{"formula": "C16H16ClN3O4", "sg": "P-1", "xc": "r2SCAN+rVV10 shifted to the HSE06 gap", "refractive index at long wavelengths": 1.71, "electronic permittivity": 2.93, "refractive index at 589 nm": 1.74, "birefringence at long wavelengths": 0.163, "birefringence at 589 nm": 0.177, "Abbe number": 30}
{"formula": "NaNpOsO6", "sg": "P-31c", "xc": "r2SCAN shifted to the HSE06 gap", "refractive index at long wavelengths": 2.39, "electronic permittivity": 5.71, "refractive index at 589 nm": 2.77, "birefringence at long wavelengths": 0.559, "birefringence at 589 nm": 0.702, "onset of direct absorption at 1 per μm [eV]": 2.10}
{"formula": "C32H28Br2N8O2", "sg": "P-1", "xc": "r2SCAN+rVV10 shifted to the HSE06 gap", "refractive index at long wavelengths": 1.79, "electronic permittivity": 3.19, "refractive index at 589 nm": 1.85, "birefringence at long wavelengths": 0.314, "birefringence at 589 nm": 0.395, "Abbe number": 15}
{"formula": "Cs2TlRuOF5", "sg": "I4mm", "xc": "r2SCAN shifted to the HSE06 gap", "refractive index at long wavelengths": 1.74, "electronic permittivity": 3.01, "refractive index at 589 nm": 1.77, "birefringence at long wavelengths": 0.132, "birefringence at 589 nm": 0.146, "Abbe number": 33}
{"formula": "Tl2GaTiCl6", "sg": "P-1", "xc": "r2SCAN+U+rVV10 shifted to the HSE06 gap", "refractive index at long wavelengths": 2.06, "electronic permittivity": 4.23, "refractive index at 589 nm": 2.15, "birefringence at long wavelengths": 0.041, "birefringence at 589 nm": 0.049, "onset of direct absorption at 1 per μm [eV]": 2.73}
{"formula": "FrMn4O8", "sg": "C2/m", "xc": "r2SCAN+U shifted to the HSE06 gap", "refractive index at long wavelengths": 2.05, "electronic permittivity": 4.21, "refractive index at 589 nm": 2.21, "birefringence at long wavelengths": 0.417, "birefringence at 589 nm": 0.613, "onset of direct absorption at 1 per μm [eV]": 2.28}
{"formula": "RbYSiO4", "sg": "P21/m", "xc": "r2SCAN shifted to the HSE06 gap", "refractive index at long wavelengths": 1.66, "electronic permittivity": 2.77, "refractive index at 589 nm": 1.68, "birefringence at long wavelengths": 0.040, "birefringence at 589 nm": 0.041, "Abbe number": 59}
{"formula": "K3Ac3NpS8", "sg": "R-3m", "xc": "r2SCAN+rVV10 shifted to the HSE06 gap", "refractive index at long wavelengths": 2.02, "electronic permittivity": 4.06, "refractive index at 589 nm": 2.08, "birefringence at long wavelengths": 0.130, "birefringence at 589 nm": 0.152, "Abbe number": 20}
{"formula": "BaSn2O3", "sg": "C2/c", "xc": "r2SCAN shifted to the HSE06 gap", "refractive index at long wavelengths": 2.30, "electronic permittivity": 5.31, "refractive index at 589 nm": 2.66, "birefringence at long wavelengths": 0.147, "birefringence at 589 nm": 0.271, "onset of direct absorption at 1 per μm [eV]": 2.20}
{"formula": "NpSe4Br6", "sg": "P-1", "xc": "r2SCAN+rVV10 shifted to the HSE06 gap", "refractive index at long wavelengths": 2.56, "electronic permittivity": 6.54, "refractive index at 589 nm": 2.88, "birefringence at long wavelengths": 0.617, "birefringence at 589 nm": 0.814, "onset of direct absorption at 1 per μm [eV]": 1.56}
{"formula": "MgIrTlH6", "sg": "P312", "xc": "r2SCAN shifted to the HSE06 gap", "refractive index at long wavelengths": 2.22, "electronic permittivity": 4.91, "refractive index at 589 nm": 2.32, "birefringence at long wavelengths": 0.152, "birefringence at 589 nm": 0.184, "onset of direct absorption at 1 per μm [eV]": 3.56}
{"formula": "TiRhSn", "sg": "Cm", "xc": "r2SCAN shifted to the HSE06 gap", "refractive index at long wavelengths": 4.71, "electronic permittivity": 22.1, "refractive index at 589 nm": 5.10, "birefringence at long wavelengths": 0.133, "birefringence at 589 nm": 1.155, "onset of direct absorption at 1 per μm [eV]": 1.12}
{"formula": "BaNi2F6", "sg": "P-31m", "xc": "r2SCAN+U shifted to the HSE06 gap", "refractive index at long wavelengths": 1.49, "electronic permittivity": 2.23, "refractive index at 589 nm": 1.50, "birefringence at long wavelengths": 0.001, "birefringence at 589 nm": 0.001, "Abbe number": 78}
{"formula": "CaEuAl3O7", "sg": "P21", "xc": "r2SCAN shifted to the HSE06 gap", "refractive index at long wavelengths": 1.71, "electronic permittivity": 2.93, "refractive index at 589 nm": 1.75, "birefringence at long wavelengths": 0.034, "birefringence at 589 nm": 0.053, "Abbe number": 21}
{"formula": "CsCeIn2I6", "sg": "R3", "xc": "r2SCAN+U shifted to the HSE06 gap", "refractive index at long wavelengths": 1.94, "electronic permittivity": 3.78, "refractive index at 589 nm": 2.02, "birefringence at long wavelengths": 0.009, "birefringence at 589 nm": 0.013, "Abbe number": 17}
{"formula": "Rb3Pb2PuS6", "sg": "C2/m", "xc": "r2SCAN+rVV10 shifted to the HSE06 gap", "refractive index at long wavelengths": 2.67, "electronic permittivity": 7.11, "refractive index at 589 nm": 2.54, "birefringence at long wavelengths": 0.462, "birefringence at 589 nm": 0.183, "onset of direct absorption at 1 per μm [eV]": 0.80}
{"formula": "SrNb2S4", "sg": "Pbcm", "xc": "r2SCAN shifted to the HSE06 gap", "refractive index at long wavelengths": 3.20, "electronic permittivity": 10.3, "refractive index at 589 nm": 4.65, "birefringence at long wavelengths": 0.698, "birefringence at 589 nm": 2.058, "onset of direct absorption at 1 per μm [eV]": 1.77}
{"formula": "LiGdAuIn", "sg": "F-43m", "xc": "r2SCAN shifted to the HSE06 gap", "refractive index at long wavelengths": 4.92, "electronic permittivity": 24.2, "refractive index at 589 nm": 3.68, "onset of direct absorption at 1 per μm [eV]": 0.81, "calculated onset above band gap [eV]": 0.60, "onset of direct absorption at 10 per μm [eV]": 1.16}
{"formula": "BaV(PO4)2", "sg": "P-1", "xc": "r2SCAN+U shifted to the HSE06 gap", "refractive index at long wavelengths": 1.84, "electronic permittivity": 3.38, "refractive index at 589 nm": 1.90, "birefringence at long wavelengths": 0.145, "birefringence at 589 nm": 0.181, "onset of direct absorption at 1 per μm [eV]": 2.83}
{"formula": "C14H20N2O3", "sg": "C2", "xc": "r2SCAN+rVV10 shifted to the HSE06 gap", "refractive index at long wavelengths": 1.71, "electronic permittivity": 2.93, "refractive index at 589 nm": 1.75, "birefringence at long wavelengths": 0.193, "birefringence at 589 nm": 0.219, "Abbe number": 30}
{"formula": "MgNiSiO4", "sg": "Pnma", "xc": "r2SCAN+U shifted to the HSE06 gap", "refractive index at long wavelengths": 1.73, "electronic permittivity": 2.99, "refractive index at 589 nm": 1.75, "birefringence at long wavelengths": 0.007, "birefringence at 589 nm": 0.006, "Abbe number": 56}
{"formula": "MgZnMo2N4", "sg": "P-3m1", "xc": "r2SCAN shifted to the HSE06 gap", "refractive index at long wavelengths": 3.31, "electronic permittivity": 11.0, "refractive index at 589 nm": 3.69, "birefringence at long wavelengths": 0.602, "birefringence at 589 nm": 0.895, "onset of direct absorption at 1 per μm [eV]": 2.67}
{"formula": "TlBeCl3", "sg": "C2/m", "xc": "r2SCAN+rVV10 shifted to the HSE06 gap", "refractive index at long wavelengths": 1.89, "electronic permittivity": 3.58, "refractive index at 589 nm": 1.93, "birefringence at long wavelengths": 0.026, "birefringence at 589 nm": 0.028, "Abbe number": 32}
{"formula": "C12H16CaN12O16Rb2", "sg": "C2/m", "xc": "r2SCAN+rVV10 shifted to the HSE06 gap", "refractive index at long wavelengths": 1.66, "electronic permittivity": 2.75, "refractive index at 589 nm": 1.68, "birefringence at long wavelengths": 0.321, "birefringence at 589 nm": 0.343, "Abbe number": 43}
{"formula": "TlNiF6", "sg": "P-1", "xc": "r2SCAN+U shifted to the HSE06 gap", "refractive index at long wavelengths": 1.74, "electronic permittivity": 3.04, "refractive index at 589 nm": 1.80, "birefringence at long wavelengths": 0.139, "birefringence at 589 nm": 0.162, "Abbe number": 14}
{"formula": "CsRb(BH4)2", "sg": "P-3m1", "xc": "r2SCAN shifted to the HSE06 gap", "refractive index at long wavelengths": 1.54, "electronic permittivity": 2.37, "refractive index at 589 nm": 1.56, "birefringence at long wavelengths": 0.000, "birefringence at 589 nm": 0.000, "Abbe number": 50}
{"formula": "BiSnSbO6", "sg": "P312", "xc": "r2SCAN shifted to the HSE06 gap with spin–orbit coupling", "refractive index at long wavelengths": 2.14, "electronic permittivity": 4.60, "refractive index at 589 nm": 2.23, "birefringence at long wavelengths": 0.014, "birefringence at 589 nm": 0.005, "Abbe number": 17}
{"formula": "SrCoF4", "sg": "Ama2", "xc": "r2SCAN+U shifted to the HSE06 gap", "refractive index at long wavelengths": 1.50, "electronic permittivity": 2.25, "refractive index at 589 nm": 1.51, "birefringence at long wavelengths": 0.018, "birefringence at 589 nm": 0.019, "Abbe number": 74, "lab value": "SrCoF4 (phase not stated): refractive index = 1.492 (at 589 nm, middle principal value)"}
{"formula": "K2MnZr2Se6", "sg": "C2/m", "xc": "r2SCAN+rVV10 shifted to the HSE06 gap", "refractive index at long wavelengths": 2.61, "electronic permittivity": 6.83, "refractive index at 589 nm": 3.33, "birefringence at long wavelengths": 0.398, "birefringence at 589 nm": 1.247, "onset of direct absorption at 1 per μm [eV]": 1.95}
{"formula": "Na6PbI8", "sg": "Fm-3m", "xc": "r2SCAN+rVV10 shifted to the HSE06 gap", "refractive index at long wavelengths": 1.99, "electronic permittivity": 3.95, "refractive index at 589 nm": 2.07, "Abbe number": 17, "onset of direct absorption at 1 per μm [eV]": 4.16, "calculated onset above band gap [eV]": 0.22}
{"formula": "Ag8SF6", "sg": "R-3", "xc": "r2SCAN shifted to the HSE06 gap", "refractive index at long wavelengths": 2.32, "electronic permittivity": 5.39, "refractive index at 589 nm": 2.49, "birefringence at long wavelengths": 0.079, "birefringence at 589 nm": 0.346, "onset of direct absorption at 1 per μm [eV]": 1.31}
{"formula": "Ca3Hf3WN8", "sg": "R-3m", "xc": "r2SCAN shifted to the HSE06 gap", "refractive index at long wavelengths": 2.80, "electronic permittivity": 7.85, "refractive index at 589 nm": 3.23, "birefringence at long wavelengths": 0.305, "birefringence at 589 nm": 0.449, "onset of direct absorption at 1 per μm [eV]": 2.04}